Calculated properties

We ran HSE06 (relaxed in HSE06) on a-In-Ga-Zn-O (In:Ga:Zn = 5:1:6) containing an Cl_i defect (mean across sites, E_F at CBM, reservoir ½Cl2) (remark: a learned potential made the glass; not checked against measurements) and found that its defect formation energy, q = -1 is -0.57 eV.
When Ni(cyclo[CCHCHCHCH])(CH2CHCH2) adsorbed on Al-terminated NiAl(100) is calculated with r2SCAN+rVV10//rev-vdW-DF2 (remark: the same calculation in rev-vdW-DF2 missed its lab check; an adsorbate's ring lies on the surface, and has nearly left its metal), the E_form (ref. Ni(s), CH4(g), H2(g)) is 6.92 eV.
We ran RPBE//rev-vdW-DF2 on SiBr3 adspecies on the Si termination of Mo5Si3(110) (remark: the same calculation in rev-vdW-DF2 missed its lab check) and found that its formation energy w.r.t. HBr(g) + SiH4(g) + H2(g) is -1.85 eV.
We ran r2SCAN+rVV10//rev-vdW-DF2 on CH3O adsorbed on Mo(110) precovered with 5.3 Cl per nm² (1.12 nm² cell) (remark: the same calculation in rev-vdW-DF2 missed its lab check on clean surfaces) and found that its formation energy w.r.t. CH4(g) + H2O(g) + H2(g) is -0.21 eV and its ΔE_ads relative to the clean surface (positive = weaker adsorption) is 0.36 eV.
We ran r2SCAN+rVV10//rev-vdW-DF2 on CH2 adsorbed on Rh(211) precovered with 7.5 CH3 per nm² (1.07 nm² cell) (remark: the same calculation in rev-vdW-DF2 missed its lab check on clean surfaces; an adsorbed state may be short-lived; the slab's lower magnetic state isn't used) and found that its ΔE_form (ref. CH4(g) and H2(g)) is 1.27 eV and its ΔE_ads relative to the clean surface (positive = weaker adsorption) is 0.75 eV.
When AlH(CH3) on Al/Ru-terminated RuAl(110) is calculated with RPBE//rev-vdW-DF2 (remark: the same calculation in rev-vdW-DF2 missed its lab check), the formation energy relative to Al(s) and CH4(g) is -1.24 eV.
When Zr(cyclo[CCHCHCHCH])Cl3 adsorbed on Al-terminated D023-ZrAl3(110) is calculated with RPBE//rev-vdW-DF2 (remark: the same calculation in rev-vdW-DF2 missed its lab check), the formation energy taking Zr(s), CH4(g), HCl(g) and H2(g) as the reference states is 1.20 eV.
We ran r2SCAN+rVV10//rev-vdW-DF2 on the cyclo-C(CH2CH3)(SiH2)CHCHCHCH adsorption structure on CoSi2(110) with Co/Si surface termination (remark: the same calculation in rev-vdW-DF2 missed its lab check) and found that its formation energy w.r.t. CH4(g) + SiH4(g) + H2(g) is 5.95 eV.
We ran RPBE//rev-vdW-DF2 on HCO adsorbed on Ru(0001) precovered with 5.9 CH3 per nm² (1.02 nm² cell) (remark: the same calculation in rev-vdW-DF2 missed its lab check on clean surfaces; an adsorbed state may be short-lived) and found that its formation energy w.r.t. CH4(g) + H2O(g) + H2(g) is 1.85 eV and its ΔE_ads relative to the clean surface (positive = weaker adsorption) is -0.03 eV.
We ran hybrid DFT (HSE06) on a near-interface V_Si at SiO2/4H-SiC(1-100) (1.9 Å into the 4H-SiC from interface 1, at a site bonded to 4 C, Fermi level at the VBM of 4H-SiC, against Si) (remark: one site in one model; the defect moves or rebonds away from this site; its rebonding leaves an atom further out short of a bond; not checked against measurements) and found that its formation energy (q = +2) is 3.78 eV and its formation energy (q = +1) is 4.87 eV.
When CH3CHC adsorbed on Ir(100) is calculated with optB88-vdW//rev-vdW-DF2 (remark: the same calculation in rev-vdW-DF2 missed its lab check), the ΔE_form (ref. CH4(g) and H2(g)) is 1.83 eV.
We ran HISS on C occupying one Si site near the interface between (0001)-oriented 4H-SiC and its Al2O3 overlayer (0.6 Å into the 4H-SiC from interface 2, the C face, (000-1), of 4H-SiC against Al2O3, at a site bonded to 4 C, Fermi level at the VBM of 4H-SiC, against graphite and Si) (remark: one site in one model; includes a wider rearrangement of the stack; not checked against measurements) and found that its formation energy (q = +2) is 0.52 eV, its formation energy (q = +1) is 2.31 eV, its formation energy (q = 0) is 4.40 eV and its formation energy (q = -1) is 6.29 eV.
We ran DFT (r2SCAN) on N on O's site near the interface of Al2O3 on Al0.25Ga0.75N(0001) (2.9 Å into the amorphous Al2O3 from interface 2, the N face, (000-1), of Al0.25Ga0.75N against Al2O3, at a site bonded to 3 Al, Fermi level at the VBM of Al0.25Ga0.75N, against N2 molecules and O2 molecules) (remark: one site in one model; includes a wider rearrangement of the stack; not converged with the cell's size; not checked against measurements) and found that its formation energy (q = +3) is 5.07 eV.
When O interstitial near the amorphous SiO2/amorphous InGaZnO4 interface (1.2 Å into the amorphous InGaZnO4 from interface 1, bonded to 1 In + 1 O at charge +2, bonded to 2 Ga + 1 In at charge -2, Fermi level at the VBM of amorphous InGaZnO4, against O2 molecules) is calculated with hybrid DFT (HSE06) (remark: one site in one model; not checked against measurements), the formation energy (q = +1) is 0.02 eV and the formation energy (q = -1) is 3.66 eV.
When AlH(CH3) adsorbed on Al-terminated γ-TiAl(110) precovered with 4.4 N(CH3)2 per nm² (slab cell with a surface area of 1.37 nm²) is calculated with optB88-vdW//rev-vdW-DF2 (remark: the same calculation in rev-vdW-DF2 missed its lab check on clean surfaces; the layer rearranges into a higher form than its reference, and a lower one may exist), the formation energy relative to Al(s) and CH4(g) is -0.71 eV and the ΔE_ads relative to the clean surface (positive = weaker adsorption) is -0.31 eV.
We ran HSE06 (relaxed in HSE06) on nitrogen incorporated in place of oxygen in an amorphous Ga-Zn-O network (Ga-to-Zn ratio of 1 to 1) (on a threefold O site with Ga neighbors at 1.85, 1.86 and 1.87 Å in the pristine host, Fermi energy at the conduction band edge, with respect to ½N2 and ½O2) (remark: a learned potential made the glass; not checked against measurements, and a related check on crystals missed; one site in one model) and found that its defect formation energy, q = +1 is 6.26 eV, its defect formation energy, q = 0 is 4.79 eV and its defect formation energy, q = -1 is 3.50 eV.
We ran RPBE//rev-vdW-DF2 on SiHI2* on Si-terminated NbSi2(10-12) precovered by N(CH3)2* at 3.9 nm⁻² (slab cell with a surface area of 1.53 nm²) (remark: the same calculation in rev-vdW-DF2 missed its lab check on clean surfaces; the surface itself rearranges; a bond is so stretched that an adsorbate may be little more than its pieces; the layer rearranges into a higher form than its reference, and a lower one may exist; an adsorbed state may be short-lived) and found that its formation energy w.r.t. HI(g) + SiH4(g) + H2(g) is 0.05 eV and its ΔE_ads relative to the clean surface (positive = weaker adsorption) is 1.55 eV.
We ran HISS on a near-interface V_Si in the Si(001)/SiO2 system, interface model 3 (site coordinated to 4 Si in the Si layer, 7.6 Å from interface 1, Fermi level at the top of the Si valence band, with respect to elemental Si) (remark: one site in one model; not checked against measurements) and found that its formation energy (q = +2) is 4.25 eV, its formation energy (q = +1) is 4.11 eV, its formation energy (q = 0) is 4.56 eV, its formation energy (q = -1) is 5.39 eV and its formation energy (q = -2) is 6.70 eV.
We ran DFT (r2SCAN) on Zn interstitial near the amorphous HfO2/amorphous In3GaZn2O8 interface (0.2 Å into the amorphous HfO2 from interface 2, bonded to 4 O at charge +2, Fermi level at the VBM of amorphous In3GaZn2O8, against hcp Zn) (remark: one site in one model; not checked against measurements) and found that its formation energy (q = +2) is -2.84 eV.
We ran rev-vdW-DF2 on NiCl on nickel-terminated δ-Ni2Si(100) (axes b < a < c) with a pre-existing silicon coverage of 13.4 atoms per nm² (slab cell with a surface area of 1.05 nm²) (remark: this method missed its lab check on clean surfaces) and found that its E_form (ref. Ni(s), HCl(g), H2(g)) is -1.16 eV and its ΔE_ads relative to the clean surface (positive = weaker adsorption) is 0.18 eV.
We ran r2SCAN+rVV10//rev-vdW-DF2 on SiH3SiHSiH3 adsorbed on a silicon-terminated Mo3Si(110) slab precovered with 8.9 chlorine atoms per nm² (slab cell with a surface area of 1.35 nm²) (remark: the same calculation in rev-vdW-DF2 missed its lab check on clean surfaces; the layer rearranges into a higher form than its reference, and a lower one may exist) and found that its ΔE_form (ref. SiH4(g) and H2(g)) is 0.41 eV.
When interstitial O in amorphous In-Ga-Zn oxide (In:Ga:Zn = 3:2:1) (at a site where it rests at charge 0 as a peroxide ion, with O bonded to In at 2.28 Å, In at 2.43 Å, In at 2.49 Å, and O bonded to In at 2.14 Å, In at 2.20 Å, In at 2.43 Å, Fermi level at the conduction band minimum, against ½O2) is calculated with DD-PBE0 (remark: a learned potential made the glass; not checked against measurements, and a related check on crystals missed; one site in one model), the defect formation energy, q = 0 is 1.23 eV and the defect formation energy, q = -2 is -2.21 eV.
We ran rev-vdW-DF2 on SiHCl2 adsorbate on Ni/Si-terminated NiSi(111) with a preadsorbed dmap density of 1.9 nm⁻² (1.54 nm² cell, dmap: 1-dimethylamino-2-propoxide) (remark: this method missed its lab check on clean surfaces; the layer has a lower arrangement that the search missed) and found that its formation energy w.r.t. HCl(g) + SiH4(g) + H2(g) is -2.79 eV.
We ran optB88-vdW//rev-vdW-DF2 on TiCp2 adsorbed on Si/Ti-terminated Ti5Si3(0001) (remark: the same calculation in rev-vdW-DF2 missed its lab check; the program warned about an electronic state) and found that its E_form (ref. Ti(s), CH4(g), H2(g)) is 7.22 eV.
We ran HSE06 (relaxed in HSE06) on interstitial O2 in low-density a-InGaZnO4 (4.75 g/cm³) (adjacent to a void, where the 0 charge state is a spin-triplet O2 molecule with one O coordinated to Zn at 2.42 Å and the other to no cation, E_F at the conduction band edge, with respect to gaseous O2) (remark: a learned potential made the glass; not checked against measurements, and a related check on crystals missed; without dispersion; one site in one model) and found that its defect formation energy, q = -1 is -0.50 eV and its defect formation energy, q = -2 is -0.84 eV.
We ran DFT (r2SCAN) on interstitial H near the Al2O3/Si(001) interface (1.0 Å into the amorphous Al2O3 from interface 2, the lower (001) face of Si against Al2O3, bonded to 1 O at charge +1, bonded to 1 Si at charge -1, Fermi level at the VBM of Si, against H2 molecules) (remark: one site in one model; not checked against measurements) and found that its formation energy (q = +1) is -0.28 eV.
When near-interface H interstitial in the o-HfO2(100)/a-SiO2 stack (4.0 Å into the orthorhombic HfO2 from interface 2, bonded to 1 O at charge +1, bonded to 3 Hf at charge -1, Fermi level at the VBM of orthorhombic HfO2, against H2 molecules) is calculated with DFT (r2SCAN) (remark: one site in one model; not checked against measurements), the formation energy (q = +1) is -1.89 eV and the formation energy (q = -1) is 4.44 eV.
We ran RPBE//rev-vdW-DF2 on Cu(cyclo[CH2CH2CHCHCH2CHCHCH]) adsorbed on Al/Cu-terminated η2-CuAl(001) (axes b < c < a) (remark: the same calculation in rev-vdW-DF2 missed its lab check) and found that its E_form (ref. Cu(s), CH4(g), H2(g)) is 10.04 eV.
When O vacancy near the amorphous HfO2/amorphous In2O3 interface (z = 0.6 Å into a-In2O3 (z = 0 at interface 1), bonding neighbors: 1 Hf, 2 In, E_F = 0 at the a-In2O3 VBM, O2 molecules as chemical potential reference) is calculated with hybrid DFT (HSE06) (remark: one site in one model; a lower state of another sort isn't counted; a lower structure may be missing; not checked against measurements), the formation energy (q = +2) is -1.81 eV.
We ran optB88-vdW//rev-vdW-DF2 on CH2CHCH adsorbed on Al/Rh-terminated RhAl(110) precovered with 5.9 AlCl per nm² (1.01 nm² cell) (remark: the same calculation in rev-vdW-DF2 missed its lab check on clean surfaces; an adsorbed state may be short-lived) and found that its ΔE_form (ref. CH4(g) and H2(g)) is 4.38 eV and its ΔE_ads relative to the clean surface (positive = weaker adsorption) is 1.11 eV.
We ran DD-PBE0 on F_O in amorphous In-Ga-Zn-O (In:Ga:Zn = 1:1:2) (O site, host bond lengths O–In 2.04 Å, O–Zn 2.07 Å, O–Zn 2.10 Å, O–In 2.17 Å, Fermi energy at the conduction-band edge, μ referenced to ½F2 and ½O2) (remark: a learned potential made the glass; not checked against measurements; one site in one model) and found that its defect formation energy, q = +1 is -0.85 eV.
When O at an interstitial site near the interface between the WS2 monolayer and its amorphous HfO2 overlayer (0.3 Å into the monolayer WS2 from interface 1, bonded to 3 Hf at charge +1, bonded to 3 Hf at charge -2, Fermi level at the VBM of monolayer WS2, against O2 molecules) is calculated with HSE06+D3(BJ) (remark: one site in one model; includes a wider rearrangement of the stack; the defect moves or rebonds away from this site; not converged with the cell's size; not checked against measurements), the formation energy (q = 0) is -0.67 eV.